Simulation summary

DFT (PBEsol) predicts that CaSiBr6 (space group R-3) has a formation energy per atom of -1.24 eV/atom.